DFT results

According to ωB97M-V/C-PCM//B3LYP-D4 with no outer waters, the complexation equilibrium [Cu(H₂O)₆]²⁺ + C₄H₄NO₂⁻ ⇌ [Cu(C₄H₄NO₂)(H₂O)₄]⁺ + 2 H₂O in water (ligand, in any protonation state: succinimidate) (remark: the same calculation in ωB97M-V/SMD missed its lab check) has a log10 of the binding constant at 25 °C of 17.9.

At the HSE06 (relaxed in HSE06) level, oxygen vacancy in amorphous gallium–zinc oxide (Ga:Zn atomic ratio 1:1) (mean value over the sites) (remark: a learned potential made the glass; not checked against measurements) shows a lowest single-hop barrier (charge +2, the vacancy moves) of 0.78 eV.